Relaxed structures from a DFT study of an adlayer of atomic P on Al/Cu-terminated θ-CuAl2(101)

They can include metastable forms and reference structures, such as a clean host or a free molecule. Learned potentials proposed many of the starting structures, and made any amorphous part.

A slab (Al48Cu24P15), relaxed in rev-vdW-DF2 with the first 30 atoms held:
87
Lattice="12.0884 0 0 -3.0221 11.6434 0 0 0 22.5" pbc="T T F"
Al 3.979 2.763 6
Al 10.023 2.763 6
Al 0.957 6.644 6
Al 7.001 6.644 6
Al -2.065 10.525 6
Al 3.979 10.525 6
Cu 0 1.254 6.348
Cu 6.044 1.254 6.348
Cu 3.022 5.135 6.348
Cu 9.066 5.135 6.348
Cu 0 9.016 6.348
Cu 6.044 9.016 6.348
Al 0.957 3.626 6.696
Al 7.001 3.626 6.696
Al 3.979 7.507 6.696
Al 10.023 7.507 6.696
Al 0.957 11.388 6.696
Al 7.001 11.388 6.696
Al 2.065 1.235 7.896
Al 8.11 1.235 7.896
Al -0.957 5.116 7.896
Al 5.088 5.116 7.896
Al 2.065 8.997 7.896
Al 8.11 8.997 7.896
Cu 3.022 3.607 8.244
Cu 9.066 3.607 8.244
Cu 0 7.488 8.244
Cu 6.044 7.488 8.244
Cu 3.022 11.369 8.244
Cu 9.066 11.369 8.244
Al 5.083 2.114 8.523
Al 11.097 2.11 8.542
Al 2.063 6.024 8.517
Al 8.111 5.993 8.529
Al -1.004 9.831 8.536
Al 5.105 9.896 8.564
Al 0.962 11.299 9.669
Al 0.936 3.614 9.758
Al 7.044 3.599 9.842
Al 3.981 7.51 9.803
Al 10.041 7.433 9.891
Al 7.026 11.364 9.88
Cu 2.914 2.068 10.132
Cu 5.96 5.959 10.104
Cu 9.027 9.802 10.104
Cu 9.117 2.083 10.246
Cu 0.078 5.951 10.176
Cu 3.098 9.806 10.195
Al 10.141 4.425 10.335
Al 3.742 4.776 10.332
Al 0.688 0.921 10.381
Al 6.866 8.511 10.354
Al 7.173 0.463 10.489
Al 1.108 8.181 10.477
Al 5.098 2.351 11.216
Al 8.019 6.014 11.318
Al -0.934 10.117 11.299
Cu 3.574 0.556 11.928
Cu -0.093 4.432 11.979
Cu 5.88 4.454 12.032
Cu 8.87 8.211 12.013
Cu 2.977 8.32 12.111
Cu 9.208 0.589 12.154
Al 1.678 6.227 12.495
Al 4.684 10.181 12.502
P 0.781 0.055 12.639
P 5.871 0.601 12.615
Al 2.121 2.588 12.637
Al 10.062 2.922 12.622
P 3.486 4.535 12.656
P 6.471 8.453 12.677
P -0.256 8.601 12.977
Al 5.214 6.496 13.233
P 8.685 4.872 13.263
Al 8.112 10.233 13.33
Al 6.913 2.544 13.509
Al 1.128 10.438 13.562
Al 10.388 6.436 13.665
P 0.091 3.116 13.864
P 2.456 0.592 14.043
P 0.279 5.299 14.24
P 3.177 7.27 14.216
P -2.201 8.647 14.163
P 6.136 11.205 14.243
P 6.72 4.788 14.335
P 3.189 9.477 14.259
P 8.98 1.748 14.394

A slab (Al48Cu24P18), relaxed in rev-vdW-DF2 with the first 30 atoms held:
90
Lattice="12.0884 0 0 -3.0221 11.6434 0 0 0 22.5" pbc="T T F"
Al 3.979 2.763 6
Al 10.023 2.763 6
Al 0.957 6.644 6
Al 7.001 6.644 6
Al -2.065 10.525 6
Al 3.979 10.525 6
Cu 0 1.254 6.348
Cu 6.044 1.254 6.348
Cu 3.022 5.135 6.348
Cu 9.066 5.135 6.348
Cu 0 9.016 6.348
Cu 6.044 9.016 6.348
Al 0.957 3.626 6.696
Al 7.001 3.626 6.696
Al 3.979 7.507 6.696
Al 10.023 7.507 6.696
Al 0.957 11.388 6.696
Al 7.001 11.388 6.696
Al 2.065 1.235 7.896
Al 8.11 1.235 7.896
Al -0.957 5.116 7.896
Al 5.088 5.116 7.896
Al 2.065 8.997 7.896
Al 8.11 8.997 7.896
Cu 3.022 3.607 8.244
Cu 9.066 3.607 8.244
Cu 0 7.488 8.244
Cu 6.044 7.488 8.244
Cu 3.022 11.369 8.244
Cu 9.066 11.369 8.244
Al -0.885 9.932 8.521
Al 5.023 9.869 8.496
Al 4.997 2.052 8.631
Al 11.102 2.123 8.572
Al 2.02 5.909 8.572
Al 8.068 5.955 8.573
Al 6.983 3.489 9.728
Al 3.995 7.379 9.706
Al 7.005 11.407 9.683
Al 0.932 3.6 9.827
Al 10.048 7.484 9.806
Al 1.036 11.374 10.001
Cu 9.05 9.844 10.062
Cu 2.901 1.972 10.209
Cu 9.063 2.076 10.25
Cu 5.962 5.815 10.156
Cu -0.018 5.922 10.196
Al 6.789 8.723 10.224
Cu 3.163 9.747 10.274
Al 7.273 0.394 10.374
Al 0.739 0.706 10.366
Al 3.9 4.388 10.416
Al 1.266 8.066 10.38
Al 10.151 4.314 10.461
Al -0.923 9.839 11.247
Al 8.098 6.284 11.29
Cu 5.806 4.08 11.932
Cu 9.275 0.409 12.04
P 2.117 3.873 12.025
Cu 3.254 7.979 12.011
Cu 9.133 8.458 12.046
P 2.55 11.637 12.019
Cu 2.287 0.413 12.341
Al 4.308 2.081 12.277
Cu -0.292 4.629 12.315
Al 4.83 9.912 12.328
Al 7.736 2.54 12.394
Al 1.491 6.27 12.55
P 6.761 8.291 12.506
P -0.134 0.758 12.585
Al 5.309 6.394 12.566
Al 10.483 2.635 12.682
P 0.493 8.599 12.764
P 8.718 4.856 13.043
Al 10.263 6.752 13.359
Al 7.965 10.363 13.413
Al 1.19 2.459 13.807
Al 2.052 10.118 13.81
P 3.419 6.626 13.945
P -0.857 10.143 13.858
P 5.944 2.994 13.973
P 6.698 5.069 14.08
P 5.868 11.151 14.204
P 8.959 1.683 14.294
P 3.912 8.766 14.334
P 3.225 1.471 14.361
P 0.038 5.853 14.454
P 9.527 8.938 14.471
P -0.561 3.753 14.667
P 0.457 11.124 15.347

A slab (Al48Cu24P18), relaxed in rev-vdW-DF2 with the first 30 atoms held:
90
Lattice="12.0884 0 0 -3.0221 11.6434 0 0 0 22.5" pbc="T T F"
Al 3.979 2.763 6
Al 10.023 2.763 6
Al 0.957 6.644 6
Al 7.001 6.644 6
Al -2.065 10.525 6
Al 3.979 10.525 6
Cu 0 1.254 6.348
Cu 6.044 1.254 6.348
Cu 3.022 5.135 6.348
Cu 9.066 5.135 6.348
Cu 0 9.016 6.348
Cu 6.044 9.016 6.348
Al 0.957 3.626 6.696
Al 7.001 3.626 6.696
Al 3.979 7.507 6.696
Al 10.023 7.507 6.696
Al 0.957 11.388 6.696
Al 7.001 11.388 6.696
Al 2.065 1.235 7.896
Al 8.11 1.235 7.896
Al -0.957 5.116 7.896
Al 5.088 5.116 7.896
Al 2.065 8.997 7.896
Al 8.11 8.997 7.896
Cu 3.022 3.607 8.244
Cu 9.066 3.607 8.244
Cu 0 7.488 8.244
Cu 6.044 7.488 8.244
Cu 3.022 11.369 8.244
Cu 9.066 11.369 8.244
Al 11.146 2.135 8.548
Al -0.991 9.84 8.529
Al 5.038 9.88 8.521
Al 5.098 2.087 8.565
Al 2.027 5.94 8.583
Al 8.086 5.996 8.593
Al 7.019 11.414 9.722
Al 6.995 3.514 9.802
Al 0.947 3.595 9.806
Al 3.963 7.442 9.754
Al 0.925 11.323 9.778
Al 10.09 7.457 9.9
Cu 3.04 2.062 10.078
Cu 5.908 5.854 10.108
Cu 9.015 9.895 10.148
Cu 9.176 2.094 10.227
Cu 3.081 9.803 10.236
Al 0.891 0.761 10.342
Cu 0.015 5.873 10.267
Al 6.766 8.732 10.281
Al 7.205 0.53 10.369
Al 3.864 4.465 10.426
Al 1.205 8.051 10.374
Al 10.011 4.438 10.545
Al 7.954 6.377 11.337
Al -0.943 9.854 11.333
Al 5.006 2.155 11.561
P 2.443 11.416 11.861
Cu 9.101 0.435 11.981
Cu 2.905 0.492 11.985
Cu 3.122 8.17 12.037
Cu 6.268 4.425 12.103
Cu 9.144 8.431 12.077
Al 4.915 9.935 12.335
Al 10.782 2.391 12.351
Cu -0.383 4.648 12.357
Al 5.084 6.544 12.434
P 2.84 4.371 12.599
Al 1.392 6.433 12.631
P 6.766 8.246 12.611
P 0.529 0.853 12.682
Al 7.65 2.447 12.676
P 8.722 4.713 12.761
P 0.379 8.771 12.986
Al 8.4 10.509 13.155
Al 9.946 6.658 13.573
Al 1.567 2.735 13.786
P 5.364 2.275 13.976
P 4.676 4.419 13.974
P 3.348 6.993 14.041
Al 1.95 10.28 13.955
P 3.37 1.185 14.127
P 9.317 1.656 14.144
P 6.312 11.114 14.08
P -0.088 5.888 14.44
P 3.92 9.089 14.368
P -0.415 3.73 14.565
P 9.39 8.818 14.579
P -0.536 9.198 15.003
P 0.429 11.144 15.612

A slab (Al48Cu24P18), relaxed in rev-vdW-DF2 with the first 30 atoms held:
90
Lattice="12.0884 0 0 -3.0221 11.6434 0 0 0 22.5" pbc="T T F"
Al 3.979 2.763 6
Al 10.023 2.763 6
Al 0.957 6.644 6
Al 7.001 6.644 6
Al -2.065 10.525 6
Al 3.979 10.525 6
Cu 0 1.254 6.348
Cu 6.044 1.254 6.348
Cu 3.022 5.135 6.348
Cu 9.066 5.135 6.348
Cu 0 9.016 6.348
Cu 6.044 9.016 6.348
Al 0.957 3.626 6.696
Al 7.001 3.626 6.696
Al 3.979 7.507 6.696
Al 10.023 7.507 6.696
Al 0.957 11.388 6.696
Al 7.001 11.388 6.696
Al 2.065 1.235 7.896
Al 8.11 1.235 7.896
Al -0.957 5.116 7.896
Al 5.088 5.116 7.896
Al 2.065 8.997 7.896
Al 8.11 8.997 7.896
Cu 3.022 3.607 8.244
Cu 9.066 3.607 8.244
Cu 0 7.488 8.244
Cu 6.044 7.488 8.244
Cu 3.022 11.369 8.244
Cu 9.066 11.369 8.244
Al -0.958 9.845 8.528
Al 5.023 9.853 8.536
Al 5.032 2.065 8.597
Al 11.143 2.115 8.574
Al 2.031 5.93 8.592
Al 8.124 6.023 8.582
Al 6.947 3.56 9.74
Al 7.01 11.389 9.666
Al 3.974 7.431 9.757
Al 0.921 11.326 9.751
Al 0.894 3.593 9.911
Al 10.094 7.479 9.933
Cu 9.05 2.045 10.126
Cu 6.007 5.909 10.128
Cu 9.071 9.836 10.074
Cu 2.954 2.116 10.161
Cu 3.07 9.773 10.242
Al 3.945 4.53 10.35
Cu 0.037 5.907 10.266
Al 6.838 8.681 10.277
Al 7.232 0.42 10.394
Al 10.128 4.333 10.396
Al 1.119 8.139 10.433
Al 0.805 0.725 10.514
Al 8.055 6.254 11.4
Al -1.044 10.024 11.427
Al 5.13 2.158 11.566
P 2.321 11.368 11.862
Cu 9.227 0.496 12.021
Cu 3.02 0.583 12.009
Cu 3.104 8.106 12.032
Cu 6.226 4.435 12.071
Cu 8.977 8.445 12.095
Al 7.88 2.653 12.319
Cu -0.306 4.494 12.291
Al 4.736 10.068 12.308
Al 5.211 6.615 12.427
Al 1.57 6.2 12.547
P 11.557 0.684 12.559
P 3.083 4.282 12.558
P 6.642 8.492 12.609
P 9.262 4.66 12.652
Al 1.461 2.514 12.796
P 0.348 8.601 12.803
Al -1.604 6.847 13.158
Al 10.45 2.512 13.626
Al 7.788 10.375 13.709
P -1.199 10.157 13.896
Al 1.826 10.161 13.917
P 5.147 2.035 14.005
P 4.822 4.264 13.987
P 3.461 6.898 14.009
P 5.635 11.352 14.246
P 3.073 1.39 14.265
P 0.128 5.811 14.436
P 3.845 9.048 14.353
P 8.413 1.87 14.525
P 0.165 3.628 14.533
P 9.37 8.763 14.554
P 0.16 11.108 15.375

A slab (Al48Cu24P21), relaxed in rev-vdW-DF2 with the first 30 atoms held:
93
Lattice="12.0884 0 0 -3.0221 11.6434 0 0 0 22.5" pbc="T T F"
Al 3.979 2.763 6
Al 10.023 2.763 6
Al 0.957 6.644 6
Al 7.001 6.644 6
Al -2.065 10.525 6
Al 3.979 10.525 6
Cu 0 1.254 6.348
Cu 6.044 1.254 6.348
Cu 3.022 5.135 6.348
Cu 9.066 5.135 6.348
Cu 0 9.016 6.348
Cu 6.044 9.016 6.348
Al 0.957 3.626 6.696
Al 7.001 3.626 6.696
Al 3.979 7.507 6.696
Al 10.023 7.507 6.696
Al 0.957 11.388 6.696
Al 7.001 11.388 6.696
Al 2.065 1.235 7.896
Al 8.11 1.235 7.896
Al -0.957 5.116 7.896
Al 5.088 5.116 7.896
Al 2.065 8.997 7.896
Al 8.11 8.997 7.896
Cu 3.022 3.607 8.244
Cu 9.066 3.607 8.244
Cu 0 7.488 8.244
Cu 6.044 7.488 8.244
Cu 3.022 11.369 8.244
Cu 9.066 11.369 8.244
Al 5.095 2.107 8.623
Al 11.159 2.137 8.603
Al 2.092 6.017 8.604
Al 8.118 5.988 8.622
Al -0.948 9.87 8.623
Al 5.114 9.898 8.605
Al 0.956 3.59 9.87
Al 6.996 3.581 9.943
Al 3.978 7.472 9.869
Al 10.017 7.461 9.945
Al 0.952 11.343 9.946
Al 7.001 11.352 9.871
Cu 9.116 2.075 10.139
Cu 0.049 5.957 10.141
Cu 3.071 9.838 10.142
Cu 3.025 2.049 10.215
Cu 6.047 5.93 10.214
Cu 9.069 9.811 10.215
Al 0.939 0.648 10.312
Al 7.016 0.646 10.312
Al 3.96 4.529 10.311
Al 10.037 4.527 10.313
Al 0.972 8.408 10.312
Al 6.985 8.408 10.311
Al 7.948 6.157 11.849
Al -1.12 10.04 11.85
Al 4.925 2.278 11.85
Al 10.978 2.166 11.975
Al 1.91 6.05 11.976
Al 4.933 9.932 11.976
Cu 8.962 0.602 12.114
Cu -0.105 4.481 12.116
Cu 2.919 8.363 12.117
Cu 2.974 0.6 12.334
Cu 5.996 4.481 12.333
Cu 9.016 8.362 12.334
Al 1.73 2.81 12.456
Al 4.755 6.691 12.452
Al 7.774 10.573 12.459
P 6.58 0.669 12.638
P 9.601 4.545 12.64
P 0.536 8.43 12.639
P 0.608 0.596 12.831
P 3.628 4.48 12.83
P 6.65 8.36 12.829
Al 7.941 2.708 13.324
Al -1.128 6.591 13.318
Al 1.896 10.474 13.318
P 9.941 1.769 14.157
P 4.115 1.87 14.183
P 0.871 5.654 14.157
P 7.136 5.749 14.181
P 3.896 9.539 14.158
P -1.926 9.631 14.184
P 0.958 3.493 14.683
P 6.385 3.806 14.695
P 3.977 7.376 14.679
P 9.408 7.689 14.694
P 7.009 11.252 14.689
P 0.344 11.57 14.696
P 3.135 3.724 15.026
P 6.155 7.602 15.022
P -2.902 11.485 15.029

A slab (Al48Cu24P21), relaxed in rev-vdW-DF2 with the first 30 atoms held:
93
Lattice="12.0884 0 0 -3.0221 11.6434 0 0 0 22.5" pbc="T T F"
Al 3.979 2.763 6
Al 10.023 2.763 6
Al 0.957 6.644 6
Al 7.001 6.644 6
Al -2.065 10.525 6
Al 3.979 10.525 6
Cu 0 1.254 6.348
Cu 6.044 1.254 6.348
Cu 3.022 5.135 6.348
Cu 9.066 5.135 6.348
Cu 0 9.016 6.348
Cu 6.044 9.016 6.348
Al 0.957 3.626 6.696
Al 7.001 3.626 6.696
Al 3.979 7.507 6.696
Al 10.023 7.507 6.696
Al 0.957 11.388 6.696
Al 7.001 11.388 6.696
Al 2.065 1.235 7.896
Al 8.11 1.235 7.896
Al -0.957 5.116 7.896
Al 5.088 5.116 7.896
Al 2.065 8.997 7.896
Al 8.11 8.997 7.896
Cu 3.022 3.607 8.244
Cu 9.066 3.607 8.244
Cu 0 7.488 8.244
Cu 6.044 7.488 8.244
Cu 3.022 11.369 8.244
Cu 9.066 11.369 8.244
Al 11.081 2.049 8.583
Al 5.104 2.116 8.615
Al 2.089 6.001 8.585
Al 8.145 5.99 8.601
Al -0.937 9.863 8.588
Al 5.15 9.9 8.602
Al 0.897 3.587 9.74
Al 0.951 11.33 9.801
Al 6.975 3.639 9.892
Al 10.073 7.436 9.89
Al 3.982 7.415 9.956
Al 7.041 11.372 9.998
Cu 2.988 2.095 10.138
Cu 6.067 5.947 10.131
Cu 3.102 9.746 10.119
Cu 9.108 9.83 10.143
Cu 8.996 2.144 10.248
Al 1.006 0.533 10.31
Al 7.059 0.519 10.26
Cu 0.12 5.973 10.267
Al 7.013 8.373 10.303
Al 10.089 4.418 10.418
Al 3.915 4.553 10.352
Al 1.071 8.28 10.393
Al 4.945 2.199 11.625
Al 11.092 1.962 11.707
Al 7.941 5.967 11.899
Al 4.956 9.946 11.884
Cu -0.084 4.289 12.043
Cu 8.927 8.254 11.995
Cu 8.929 0.535 12.144
Cu 2.972 0.576 12.106
Cu 5.862 4.503 12.158
Cu 2.966 8.394 12.217
Al -1.536 10.104 12.159
Al 1.849 2.833 12.269
P 6.422 0.547 12.521
Al 7.586 2.656 12.541
Al 1.602 6.299 12.527
P 0.501 8.962 12.606
P 6.642 8.398 12.666
P 3.541 4.784 12.793
P 9.992 5.067 12.893
P 0.75 0.674 12.991
Al 7.801 10.461 13.303
Al 5.116 6.629 13.502
Al -1.038 7.207 13.599
Al 1.878 10.637 13.693
P 9.952 1.665 13.857
P 3.89 1.682 14.004
P 3.977 9.676 14.138
P 7.099 5.628 14.168
P 0.48 3.915 14.313
P 9.681 9.06 14.358
P 3.285 7.657 14.461
P 2.812 3.597 14.578
P 7.345 3.511 14.737
P 9.584 3.69 14.705
P 0.709 6.057 14.782
P 10.564 0.136 15.33
P 0.618 0.774 15.315
P 3.726 0.044 15.489
P -1.293 10.568 15.69

A slab (Al48Cu24P21), relaxed in rev-vdW-DF2 with the first 30 atoms held:
93
Lattice="12.0884 0 0 -3.0221 11.6434 0 0 0 22.5" pbc="T T F"
Al 3.979 2.763 6
Al 10.023 2.763 6
Al 0.957 6.644 6
Al 7.001 6.644 6
Al -2.065 10.525 6
Al 3.979 10.525 6
Cu 0 1.254 6.348
Cu 6.044 1.254 6.348
Cu 3.022 5.135 6.348
Cu 9.066 5.135 6.348
Cu 0 9.016 6.348
Cu 6.044 9.016 6.348
Al 0.957 3.626 6.696
Al 7.001 3.626 6.696
Al 3.979 7.507 6.696
Al 10.023 7.507 6.696
Al 0.957 11.388 6.696
Al 7.001 11.388 6.696
Al 2.065 1.235 7.896
Al 8.11 1.235 7.896
Al -0.957 5.116 7.896
Al 5.088 5.116 7.896
Al 2.065 8.997 7.896
Al 8.11 8.997 7.896
Cu 3.022 3.607 8.244
Cu 9.066 3.607 8.244
Cu 0 7.488 8.244
Cu 6.044 7.488 8.244
Cu 3.022 11.369 8.244
Cu 9.066 11.369 8.244
Al 5.103 2.117 8.578
Al 11.143 2.092 8.574
Al 2.01 5.959 8.585
Al 8.126 5.991 8.601
Al -0.973 9.822 8.566
Al 5.063 9.856 8.591
Al 3.921 7.511 9.741
Al 0.89 11.398 9.713
Al 0.886 3.612 9.79
Al 6.983 11.374 9.757
Al 7.03 3.572 9.863
Al 10.073 7.46 9.858
Cu 6.029 5.936 10.137
Cu 9.015 9.781 10.147
Cu 2.961 2.113 10.189
Cu 9.123 2.063 10.168
Cu 0.019 5.96 10.246
Cu 3.022 9.854 10.181
Al 1.005 0.444 10.341
Al 10.071 4.467 10.335
Al 1.081 8.201 10.345
Al 7.18 0.457 10.434
Al 6.941 8.369 10.416
Al 3.827 4.572 10.451
Al 5.06 2.235 11.43
Al -0.913 9.734 11.543
Al 8.015 6.175 11.659
Cu 2.791 0.485 12.13
Al 10.767 2.292 12.088
Cu -0.197 4.415 12.117
Cu 5.946 4.45 12.076
Cu 9.115 8.334 12.137
Al 1.758 10.726 12.117
Cu 8.971 0.63 12.166
Al 4.915 6.861 12.233
Cu 2.918 8.363 12.162
Al 7.922 10.653 12.244
Al 1.957 2.985 12.292
Al 1.07 6.47 12.598
P 0.579 0.98 12.739
P 9.441 4.577 12.69
P 3.137 5.293 12.704
P 6.146 8.972 12.655
Al 4.335 10.516 12.851
P 0.773 8.819 13.127
P 5.915 0.932 13.227
Al 7.723 2.795 13.302
P 6.812 5.861 13.922
Al 10.44 6.316 13.945
P -1.944 9.667 13.935
P 3.942 0.523 14.243
P 9.705 1.991 14.274
P 2.842 3.753 14.311
P 6.641 11.445 14.324
P 0.56 3.91 14.351
P 5.943 3.936 14.361
P 3.532 7.786 14.437
P 8.9 7.964 14.438
P 8.979 11.492 14.539
P 5.789 7.793 14.557
P 0.422 6.046 14.91
P 3.5 9.92 15.096
P 1.283 10.066 15.053

A slab (Al48Cu24P24), relaxed in rev-vdW-DF2 with the first 30 atoms held:
96
Lattice="12.0884 0 0 -3.0221 11.6434 0 0 0 22.5" pbc="T T F"
Al 3.979 2.763 6
Al 10.023 2.763 6
Al 0.957 6.644 6
Al 7.001 6.644 6
Al -2.065 10.525 6
Al 3.979 10.525 6
Cu 0 1.254 6.348
Cu 6.044 1.254 6.348
Cu 3.022 5.135 6.348
Cu 9.066 5.135 6.348
Cu 0 9.016 6.348
Cu 6.044 9.016 6.348
Al 0.957 3.626 6.696
Al 7.001 3.626 6.696
Al 3.979 7.507 6.696
Al 10.023 7.507 6.696
Al 0.957 11.388 6.696
Al 7.001 11.388 6.696
Al 2.065 1.235 7.896
Al 8.11 1.235 7.896
Al -0.957 5.116 7.896
Al 5.088 5.116 7.896
Al 2.065 8.997 7.896
Al 8.11 8.997 7.896
Cu 3.022 3.607 8.244
Cu 9.066 3.607 8.244
Cu 0 7.488 8.244
Cu 6.044 7.488 8.244
Cu 3.022 11.369 8.244
Cu 9.066 11.369 8.244
Al 5.117 2.115 8.621
Al 11.103 2.111 8.611
Al 2.118 6.036 8.602
Al 8.104 5.985 8.602
Al -0.937 9.901 8.617
Al 5.148 9.89 8.596
Al 1.007 3.585 9.782
Al 6.968 3.575 9.927
Al 10.004 7.495 9.861
Al 0.993 11.386 9.924
Al 4.022 7.438 9.955
Al 7.013 11.368 9.985
Cu 3.102 9.792 10.119
Cu 3.083 2.062 10.209
Cu 9.039 2.082 10.228
Al 9.97 4.581 10.232
Cu 6.078 5.942 10.178
Cu 0.07 6.02 10.185
Cu 9.042 9.862 10.216
Al 7.131 0.435 10.3
Al 3.964 4.531 10.346
Al 1.011 8.433 10.318
Al 7.004 8.389 10.326
Al 0.86 0.765 10.392
Al -1.01 10.032 11.58
Cu -0.143 4.326 11.846
Al 7.996 6.097 11.887
Al 5.09 9.753 11.885
Al 4.843 2.231 12.037
Al 10.872 2.101 12.124
Cu 2.842 8.294 12.083
Cu 8.937 0.534 12.208
Cu 5.876 4.547 12.227
Cu 9.145 8.364 12.229
Cu 2.743 0.681 12.296
Al 1.741 5.994 12.286
Al 7.74 2.827 12.646
P 9.758 4.43 12.594
P 6.607 0.649 12.662
Al -1.107 6.661 12.65
P 0.572 8.476 12.692
Al 4.644 6.706 12.809
Al 7.773 10.517 12.794
P 6.816 8.188 12.928
P 0.52 0.61 13.024
Al 1.457 2.92 12.959
P 3.587 4.438 12.95
P 3.872 9.299 13.941
Al 0.32 10.491 14.029
P 7.098 5.399 14.097
P 3.89 1.663 14.215
P 9.702 1.296 14.397
P 9.76 8.046 14.531
P 0.927 5.926 14.674
P 3.739 11.428 14.706
P 7.514 3.386 15.004
P 3.419 3.728 15.137
P -1.29 6.142 15.089
P 6.73 7.423 15.108
P 4.457 7.503 15.111
P 1.173 3.732 15.235
P 7.476 11.041 15.206
P 0.532 0.029 15.295
P 4.691 0.071 15.538
P -1.37 9.795 15.546
P 9.562 2.997 15.71

A slab (Al48Cu24P24), relaxed in rev-vdW-DF2 with the first 30 atoms held:
96
Lattice="12.0884 0 0 -3.0221 11.6434 0 0 0 22.5" pbc="T T F"
Al 3.979 2.763 6
Al 10.023 2.763 6
Al 0.957 6.644 6
Al 7.001 6.644 6
Al -2.065 10.525 6
Al 3.979 10.525 6
Cu 0 1.254 6.348
Cu 6.044 1.254 6.348
Cu 3.022 5.135 6.348
Cu 9.066 5.135 6.348
Cu 0 9.016 6.348
Cu 6.044 9.016 6.348
Al 0.957 3.626 6.696
Al 7.001 3.626 6.696
Al 3.979 7.507 6.696
Al 10.023 7.507 6.696
Al 0.957 11.388 6.696
Al 7.001 11.388 6.696
Al 2.065 1.235 7.896
Al 8.11 1.235 7.896
Al -0.957 5.116 7.896
Al 5.088 5.116 7.896
Al 2.065 8.997 7.896
Al 8.11 8.997 7.896
Cu 3.022 3.607 8.244
Cu 9.066 3.607 8.244
Cu 0 7.488 8.244
Cu 6.044 7.488 8.244
Cu 3.022 11.369 8.244
Cu 9.066 11.369 8.244
Al 5.1 2.123 8.622
Al 11.158 2.141 8.627
Al 2.092 6.022 8.627
Al 8.123 6.004 8.623
Al -0.943 9.886 8.624
Al 5.115 9.903 8.626
Al 7.004 3.592 9.9
Al 10.027 7.473 9.899
Al 0.962 11.355 9.903
Al 0.997 3.594 9.952
Al 4.021 7.474 9.954
Al 7.042 11.357 9.952
Cu 3.052 2.075 10.191
Cu 9.104 2.063 10.201
Cu 0.04 5.944 10.201
Cu 6.075 5.956 10.19
Cu 3.064 9.825 10.198
Cu 9.096 9.838 10.189
Al 7.02 0.659 10.253
Al 10.045 4.539 10.251
Al 0.981 8.421 10.252
Al 0.913 0.691 10.357
Al 3.937 4.57 10.356
Al 6.958 8.452 10.356
Al 4.974 2.16 11.884
Al 7.992 6.044 11.887
Al -1.072 9.926 11.882
Al 11.053 2.039 12.042
Al 1.985 5.923 12.042
Al 5.014 9.799 12.039
Cu 8.989 0.526 12.184
Cu 2.905 0.581 12.183
Cu -0.078 4.409 12.186
Cu 5.924 4.461 12.182
Cu 2.945 8.292 12.184
Cu 8.95 8.343 12.18
P 6.646 0.436 12.556
P 9.666 4.319 12.551
P 0.601 8.203 12.552
Al 7.728 2.7 12.73
Al -1.337 6.583 12.724
Al 1.683 10.463 12.747
Al 1.677 2.718 12.788
Al 4.7 6.601 12.79
Al 7.724 10.479 12.785
P 0.682 0.385 13.005
P 3.701 4.269 13.002
P 6.73 8.144 13.004
P 4.089 1.429 14.089
P 7.107 5.306 14.091
P -1.954 9.19 14.088
P 9.96 1.411 14.266
P 0.894 5.295 14.267
P 3.923 9.182 14.256
P 1.424 3.33 15.146
P 7.494 3.322 15.057
P 3.671 3.383 15.14
P -1.574 7.204 15.052
P 4.448 7.219 15.145
P 6.696 7.263 15.144
P -2.373 11.141 15.143
P 1.455 11.097 15.071
P 7.469 11.089 15.144
P 9.6 3.082 15.609
P 0.527 6.958 15.617
P 3.578 10.878 15.577

A slab (Al48Cu24P24), relaxed in rev-vdW-DF2 with the first 30 atoms held:
96
Lattice="12.0884 0 0 -3.0221 11.6434 0 0 0 22.5" pbc="T T F"
Al 3.979 2.763 6
Al 10.023 2.763 6
Al 0.957 6.644 6
Al 7.001 6.644 6
Al -2.065 10.525 6
Al 3.979 10.525 6
Cu 0 1.254 6.348
Cu 6.044 1.254 6.348
Cu 3.022 5.135 6.348
Cu 9.066 5.135 6.348
Cu 0 9.016 6.348
Cu 6.044 9.016 6.348
Al 0.957 3.626 6.696
Al 7.001 3.626 6.696
Al 3.979 7.507 6.696
Al 10.023 7.507 6.696
Al 0.957 11.388 6.696
Al 7.001 11.388 6.696
Al 2.065 1.235 7.896
Al 8.11 1.235 7.896
Al -0.957 5.116 7.896
Al 5.088 5.116 7.896
Al 2.065 8.997 7.896
Al 8.11 8.997 7.896
Cu 3.022 3.607 8.244
Cu 9.066 3.607 8.244
Cu 0 7.488 8.244
Cu 6.044 7.488 8.244
Cu 3.022 11.369 8.244
Cu 9.066 11.369 8.244
Al 5.094 2.108 8.566
Al 11.141 2.104 8.581
Al 2.052 5.983 8.582
Al 8.085 5.982 8.585
Al -0.971 9.851 8.556
Al 5.126 9.877 8.571
Al 0.967 11.344 9.744
Al 7.026 3.548 9.845
Al 4.006 7.475 9.768
Al 0.902 3.614 9.881
Al 9.985 7.464 9.859
Al 7.045 11.363 9.893
Cu 2.985 2.044 10.14
Cu 9.067 2.073 10.144
Cu 3.043 9.895 10.128
Cu -0.032 5.986 10.167
Cu 9.039 9.831 10.172
Al 10.017 4.529 10.332
Cu 6.113 5.941 10.261
Al 3.972 4.535 10.38
Al 1.038 8.342 10.357
Al 6.993 8.351 10.382
Al 0.853 0.599 10.481
Al 7.03 0.609 10.476
Al 5.019 2.255 11.537
Al -0.997 9.757 11.456
Al 5.098 9.93 11.533
Al 11.046 2.148 11.652
Cu 2.92 0.338 11.9
Cu 3.054 8.265 11.903
Cu 9.035 0.534 12.019
Cu 6.125 4.354 12.127
Al 7.902 6.119 12.115
Cu 8.796 8.419 12.139
Cu -0.167 4.502 12.155
Al 1.18 6.557 12.291
Al 4.993 6.768 12.336
P 2.724 4.793 12.379
Al 1.971 2.563 12.519
Al 1.724 10.155 12.612
P 9.636 4.51 12.693
Al 8.028 10.855 12.895
P 5.726 0.609 13.13
P -0.923 8.391 13.484
P 5.507 8.751 13.623
P 11.483 1.436 13.915
P 3.778 1.371 13.967
P 3.965 5.459 14.048
P -0.738 11.409 14.029
Al 8.411 3.039 14.176
P 5.295 3.708 14.186
Al 10.239 6.301 14.223
P 3.399 9.003 14.162
P 8.752 0.273 14.257
P 8.175 7.501 14.305
P 9.347 9.38 14.302
P 7.042 4.949 14.405
P 1.818 7.365 14.441
P 0.414 4.369 14.515
P 0.597 9.474 14.652
P 1.201 2.259 14.815
P 6.875 1.227 14.878
P 6.589 10.032 15.023
P 9.954 1.699 15.456
P 1.446 5.706 15.945
P -0.802 5.302 16.113
